r²SCAN run on Rh2Zr6N (No. 14) finished: nearest-neighbour Zr–N distance = 2.26 Å, nearest-neighbour Zr–Rh distance = 2.62 Å
r²SCAN run on GaCoTb3S7 (No. 173) finished: nearest-neighbour Ga–S distance = 2.24 Å, nearest-neighbour Co–S distance = 2.44 Å, nearest-neighbour Tb–S distance = 2.75 Å
r²SCAN+U+rVV10 run on C2H10CrN2O4 (No. 19) finished: nearest-neighbour N–H distance = 1.04 Å, nearest-neighbour H–C distance = 1.09 Å, nearest-neighbour Cr–O distance = 1.61 Å
r²SCAN+rVV10 run on ordered Cs0.5Rb0.5TlI4 (No. 82) finished: nearest-neighbour Tl–I distance = 2.81 Å, nearest-neighbour Rb–I distance = 3.70 Å, nearest-neighbour Cs–I distance = 3.78 Å
r²SCAN run on Al2Au4ScLa (No. 166) finished: nearest-neighbour Au–Al distance = 2.71 Å, nearest-neighbour Sc–Au distance = 2.78 Å, nearest-neighbour La–Au distance = 3.15 Å
r²SCAN run on InAu4Ag4 (No. 139) finished: nearest-neighbour Ag–Au distance = 2.89 Å, nearest-neighbour Au–In distance = 2.89 Å
r²SCAN+rVV10 run on TmRbSeS (No. 160) finished: nearest-neighbour Tm–S distance = 2.73 Å, nearest-neighbour Tm–Se distance = 2.82 Å, nearest-neighbour Rb–S distance = 3.31 Å
r²SCAN run on InTi6Sb2 (No. 189) finished: nearest-neighbour Ti–In distance = 2.65 Å, nearest-neighbour Ti–Sb distance = 2.73 Å
r²SCAN+rVV10 run on OsRbCl6 (No. 166) finished: nearest-neighbour Os–Cl distance = 2.31 Å, nearest-neighbour Rb–Cl distance = 3.41 Å
r²SCAN run on Rh3LiRb2F12 (No. 166) finished: nearest-neighbour Rh–F distance = 1.96 Å, nearest-neighbour Li–F distance = 2.00 Å, nearest-neighbour Rb–F distance = 2.93 Å
r²SCAN run on SnGaAg2 (No. 11) finished: nearest-neighbour Ag–Ga distance = 2.69 Å, nearest-neighbour Ag–Sn distance = 2.89 Å
r²SCAN run on V2Cu2BaO8 (No. 2) finished: nearest-neighbour V–O distance = 1.66 Å, nearest-neighbour Cu–O distance = 1.92 Å, nearest-neighbour Ba–O distance = 2.79 Å
r²SCAN run on SrMnNb2N4 (Cmcm) finished: nearest-neighbour Mn–N distance = 1.91 Å, nearest-neighbour Nb–N distance = 2.01 Å, nearest-neighbour Sr–N distance = 2.48 Å
r²SCAN+rVV10 run on C10H15Br2N3Zn (No. 2) finished: nearest-neighbour N–H distance = 1.02 Å, nearest-neighbour H–C distance = 1.08 Å, nearest-neighbour N–C distance = 1.27 Å, nearest-neighbour N–Zn distance = 2.07 Å, nearest-neighbour Zn–Br distance = 2.41 Å
r²SCAN run on NpU3Na4N8 (No. 166) finished: nearest-neighbour U–N distance = 2.24 Å, nearest-neighbour Np–N distance = 2.34 Å, nearest-neighbour Na–N distance = 2.64 Å
r²SCAN run on SnCo2As (No. 14) finished: nearest-neighbour Co–As distance = 2.27 Å, nearest-neighbour Co–Sn distance = 2.52 Å
r²SCAN+rVV10 run on K6Br3Cl2F (No. 12) finished: nearest-neighbour K–F distance = 2.84 Å, nearest-neighbour K–Cl distance = 3.10 Å, nearest-neighbour K–Br distance = 3.17 Å
r²SCAN run on YCa14Sr (No. 38) finished: nearest-neighbour Ca–Ca distance = 3.86 Å, nearest-neighbour Ca–Y distance = 3.88 Å, nearest-neighbour Sr–Ca distance = 3.91 Å
r²SCAN+rVV10 run on KSbS3 (P21) finished: nearest-neighbour S–S distance = 2.06 Å, nearest-neighbour Sb–S distance = 2.33 Å, nearest-neighbour K–S distance = 3.17 Å
r²SCAN run on brüggenite (Ca(IO3)2·H2O) finished: nearest-neighbour H–O distance = 0.97 Å, nearest-neighbour I–O distance = 1.80 Å, nearest-neighbour Ca–O distance = 2.32 Å
r²SCAN+U+rVV10 run on Mn2CsBr6 (No. 12) finished: nearest-neighbour Mn–Br distance = 2.56 Å, nearest-neighbour Cs–Br distance = 3.55 Å
r²SCAN+rVV10 run on NpInRbCl6 (No. 102) finished: nearest-neighbour Np–Cl distance = 2.61 Å, nearest-neighbour In–Cl distance = 3.08 Å, nearest-neighbour Rb–Cl distance = 3.17 Å
r²SCAN run on BeYKF6 (No. 11) finished: nearest-neighbour Be–F distance = 1.53 Å, nearest-neighbour Y–F distance = 2.24 Å, nearest-neighbour K–F distance = 2.73 Å
r²SCAN+U+rVV10 run on Cd3CuCl8 (No. 12) finished: nearest-neighbour Cu–Cl distance = 2.29 Å, nearest-neighbour Cd–Cl distance = 2.59 Å